Ga3InV (R-3m, no. 166) by DFT (PBEsol) -> D(E) averaged from about 0.4 eV below to about 0.4 eV above EF 0.797 states/eV per atom, spin polarization near EF -15.77 %, largest atomic spin magnetic moment 0.475 μ_B, enthalpy of mixing ΔH_mix from the Im-3m end members VGa4 and VIn4 9.349 meV atom⁻¹